DFT results

* monoclinic Bi2 In1 O8 Tl1 [C2/m, #12]: SevenNet-0 (machine-learned potential) (remark: doubtful: the cell and its end members may not have kept one structure) energy of mixing from InBiO4 and TlBiO4 in the Cmcm structure 90.88 meV/atom